Computed values

Compound; Space group; Method; Remark; Harmonic mean of the directional hole effective masses [m0]
Zr4PbSnBa2O12; Amm2; SCAN; doubtful; 1.212